Simulation summary

Compound  Space group  Case  Method  Remark  Result  experimental value
orthorhombic HfIrPd  Cmcm  -  r2SCAN+rVV10  -  D(E) averaged from about 0.2 eV below to about 0.2 eV above EF 0.525 states/eV per atom  -
monoclinic TaTiSe4  P2/m  -  HSE06+D3(BJ)  -  D(E) averaged from about 0.2 eV below to about 0.2 eV above EF 0.269 states/eV per atom  -
tetragonal YbPd2Pt  P4/mmm  -1.6% (001) biaxial strain  DFT (PBEsol)  -  D(E) averaged from about 0.2 eV below to about 0.2 eV above EF 0.964 states/eV per atom; mean Fermi velocity ⟨vF⟩ 3.501 10⁵ m/s; energy relative to the unstrained structure 4.556 meV/atom; direction-averaged in-plane stress σip (positive for tension) -2.937 GPa  -
monoclinic GePoTe  P2_1/m  -  rev-vdW-DF2  doubtful  D(E) averaged from about 0.2 eV below to about 0.2 eV above EF 0.412 states/eV per atom  -
rhombohedral Al3MoC4  R-3m  -  BEEF-vdW  -  D(E) averaged from about 0.2 eV below to about 0.2 eV above EF 0.410 states/eV per atom  -
tetragonal WMo8  I4/mmm  -  SCAN  -  D(E) averaged from about 0.2 eV below to about 0.2 eV above EF 0.533 states/eV per atom  -
Mo3Co2NiSi3  P3m1  -  r2SCAN meta-GGA  -  D(E) averaged from about 0.2 eV below to about 0.2 eV above EF 0.533 states/eV per atom; Hill-averaged shear modulus GH 39.30 GPa; E_VRH 110.8 GPa; elastic constant C11 255.5 GPa; elastic constant C12 192.1 GPa; elastic constant C13 158.8 GPa  -
Pt2Tl3  P-3m1  -  r2SCAN meta-GGA  -  D(E) averaged from about 0.2 eV below to about 0.2 eV above EF 0.215 states/eV per atom; Hill-averaged shear modulus GH 18.28 GPa; E_VRH 51.31 GPa; elastic constant C11 97.44 GPa; elastic constant C12 77.32 GPa; elastic constant C13 76.37 GPa  -
tetragonal Ru3Co3Ni  I4mm  -  HSE06 hybrid DFT  doubtful: the run may have ended in a false, metastable or unconverged electronic or spin state  D(E) averaged from about 0.2 eV below to about 0.2 eV above EF 0.420 states/eV per atom; spin polarization near the Fermi level -26.57 %; maximum site-projected spin moment 2.177 Bohr magnetons  -
CsCl-type RhIn  -  -0.5% (110) biaxial strain  GW (G0W0@PBE)  -  D(E) averaged from about 0.2 eV below to about 0.2 eV above EF 0.609 states/eV per atom; mean Fermi velocity ⟨vF⟩ 3.700 10⁵ m/s  -
TaSe2  R3m  at 6 GPa  HSE12s  -  D(E) averaged from about 0.2 eV below to about 0.2 eV above EF 0.625 states/eV per atom; mean Fermi velocity ⟨vF⟩ 3.474 10⁵ m/s  -
Fe6AlGe2  P-62m  -  AM05  -  D(E) averaged from about 0.2 eV below to about 0.2 eV above EF 0.818 states/eV per atom; spin polarization near the Fermi level -42.20 %; maximum site-projected spin moment 2.164 Bohr magnetons  -
tetragonal Nb5Ru  P4/mmm  -2% (001) biaxial strain  r2SCAN meta-GGA  -  D(E) averaged from about 0.2 eV below to about 0.2 eV above EF 0.704 states/eV per atom; energy relative to the unstrained structure 16.23 meV/atom; direction-averaged in-plane stress σip (positive for tension) -7.294 GPa  -
tetragonal ZnAu5P  P4/mmm  -  OFR2  doubtful  D(E) averaged from about 0.2 eV below to about 0.2 eV above EF 0.353 states/eV per atom  -
Fe3Ni2  P4/mmm  -0.8% uniaxial strain along [100]  r2SCAN meta-GGA  -  D(E) averaged from about 0.2 eV below to about 0.2 eV above EF 0.642 states/eV per atom; spin polarization near the Fermi level -60.24 %; maximum site-projected spin moment 2.952 Bohr magnetons; energy relative to the unstrained structure 0.591 meV/atom; uniaxial tensile stress (negative in compression) -2.372 GPa  unstrained Fe0.6Ni0.4 (alloy, Fm-3m): ordered moment 2.44 μB (polycrystal, for Fe, 298 K, disordered, neutron scattering)
monoclinic HfMnAu6  C2/m  -  r2SCAN+rVV10  -  D(E) averaged from about 0.2 eV below to about 0.2 eV above EF 0.339 states/eV per atom; spin polarization near the Fermi level -8.57 %; maximum site-projected spin moment 4.448 Bohr magnetons  -